DFT results

O2 Pb1 Pd1 in Pccm
functional: r2SCAN with spin-orbit coupling
r2SCAN+SOC band gap: 0.16 eV